First-principles data

RPA@r²SCAN gives infinite-layer CaFeO$_{2}$ (P4/mmm) an E$_{mix}$ (ref. CaO and FeO, both Fm-3m) of 116.4 meV per atom.